Computed values

## OSc₆Zn₂ (Fm3̄m)
PBEsol results
remark: without LO-TO splitting
top zone-centre optical mode: 456 1/cm

## Y3Ge2 (R-3m)
r²SCAN+rVV10 results
V/N: 30.1 Å³ per atom

## Au₂Cu₃In (P6̄m2), on the lattice of Au2Ag3In
PBEsol results
calculated E_gap: 0.00 eV

## AlO₆ScY₂ (C2/m)
SG4 results
remark: without LO-TO splitting
top zone-centre optical mode: 724 1/cm

## FeGa2Si (P63/mmc), -2.4% biaxial strain in the (0001) plane
HSE06 results
V/N: 12.8 Å³ per atom

## Br₆RbScZn (P312)
r²SCAN+rVV10 results
calculated E_gap: 3.36 eV

## AlGa₃Mn₂Ti₂ (I4mm)
r2SCAN results
density of electronic states g(E) within roughly 0.4 eV on either side of the Fermi level: 0.605 states/eV per atom
spin polarization near the Fermi level: -20.30 %
largest local spin magnetic moment μ_spin: 3.476 Bohr magnetons

## Al₂Ir₃Mn₃Ta₃Tl (Imm2), -2.25% biaxial strain in the (001) plane
PBEsol results
remark: without LO-TO splitting
top zone-centre optical mode: 340 1/cm

## HfNbN2 (P-3m1), 2 + 2 superlattice
RPA@r²SCAN results
E_form: -1.45 eV atom⁻¹

## Ag₂AuTi (I4/mmm)
WC results
E_form: -0.08 eV atom⁻¹

## HfSnPt2Se8 (P2/m), -2.4% uniaxial strain along [100]
LDA results
strain-induced change in total energy: 3.391 meV per atom
σ (uniaxial, tension positive): -2.025 GPa

## LaNOSr (R3m)
PBEsol results
calculated lowest direct bandgap: 1.491 eV

## AlO₆RuSr₂ (Fm3̄m), +0.5% biaxial strain in the (001) plane
MACE-MPA-0 (machine-learned potential) results
remark: not the ground state
lowest optical-branch frequency at the BZ center (negative for an imaginary mode): -40.00 1/cm

## MgSc3Pt2 (P4/mmm)
PBEsol results
E_form: -0.84 eV atom⁻¹

## PtRh (Pmmn)
WC results
remark: doubtful: it includes the strain energy of another functional's geometry
total energy with respect to the P4/mmm structure: -2.09 meV per atom

## LaAl2Si2 (P-3m1), +3% biaxial strain in the (0001) plane, other dimensions held
PET-MAD-S 1.6 (machine-learned potential) results
remark: without LO-TO splitting
top zone-centre optical mode: 321 1/cm